1. B$_{4}$PS$_{3}$ (space group P2/m): HSE06 hybrid DFT volume 13.2 Å³ per atom